* ferroelectric lithium tantalate [R3c, no. 161], interstitial silicon atom (Si_i): HSE06 (remark: this charge state isn't settled) Si–O nearest-neighbour bond length for charge +2 1.65 angstrom
* the reaction CN* → C* + N* on Ru(10-15): harmonic transition-state theory on rev-vdW-DF2 (remark: this method missed its lab check on barriers) log₁₀ of the forward rate constant kf (s⁻¹) at 200 °C -1.9, log₁₀ of the forward rate constant kf (s⁻¹) at 300 °C 0.7, log₁₀ of the forward rate constant kf (s⁻¹) at 400 °C 2.5, base-10 logarithm of the per-site reverse rate constant in s⁻¹ at 300 °C and unit coverages 0.5
* a-InZnO (In:Zn = 1:5), O atom (bonded to 4 Zn; 2.98 Å from the defect) at an O vacancy holding one H (charge -1; as H on metal; the missing O was bonded to 4 Zn; nearest metals Zn at 1.8 Å, Zn at 1.9 Å, Zn at 2.1 Å, Zn at 2.7 Å and Zn at 3.1 Å): LAK on r²SCAN geometries (remark: such values missed their lab check; a learned potential made the glass; it may ionize in a larger cell; metals trap two of the electrons, and in HSE06 such forms are almost never as stable as charge +1) C_Q(¹⁷O) -2.03 MHz
* tetragonal (P42/nmc) HfO2 with Ge on 18.8% of the cation sites, stress-free, one quasi-random Hf26Ge6O64 cell: LDA (remark: the same calculation in r2SCAN+rVV10 missed its lab check; the monoclinic phase is strongly distorted; the tetragonal cell is distorted, and is tetragonal only on average) total energy difference with respect to the monoclinic polymorph 11.2 meV per formula unit
* InGaZnO4 quenched into the amorphous state at 3 K ps⁻¹, O atom (neighbours Zn at 1.96 Å (which has 4 O), In at 2.04 Å (4 O), In at 2.13 Å (6 O), Zn at 2.15 Å (3 O); 2.62 Å from the defect) at an O vacancy (charge 0; the missing O was bonded to 1 In, 1 Ga and 2 Zn; nearest metals Zn at 1.7 Å, Ga at 1.8 Å, Zn at 2.3 Å, In at 2.4 Å and Zn at 2.9 Å): LAK with a full core hole on r²SCAN geometries (remark: such values missed their lab check; a learned potential made the glass) O K-edge onset energy relative to that of the same atom in the defect-free cell -0.49 eV, O K-edge XAS centroid shift vs. the same atom in the defect-free structure -0.13 eV
* otherwise clean Si(001)-2×1, reaction Cl* + H* → HCl(g) (recombinative desorption) at the two atoms of one dimer (Si-Cl and Ge-H), 2.36 nm² cell: r²SCAN+rVV10 zero-point energy correction to the reaction energy to the separated products -0.07 eV
* AlN(10-10), with one NH2 on each top Al and one H on each top N, band of the rock of CH3 bonded to Si (mixed with the rock of NH2 bonded to Al; the 2nd highest in wavenumber of 3 such; 2 modes per cell) at the reacting site after the step N-H* + SiMe3(NMe2) → N-SiMe3* + HNMe2, 0.9 nm² cell: r²SCAN+rVV10 (remark: the product may have lower forms) share of the assigned vibration in the band 54 %
* HfO2, polar orthorhombic phase (Pca21), (011) film, equibiaxial strain +3% (tensile positive): r²SCAN+rVV10 mean Bader charge on Hf atoms 2.73 e, mean Bader charge on O atoms -1.37 e